SnNbO₄ in #15, (100) surface plane | r2SCAN | γ_surf 0.6 J m⁻²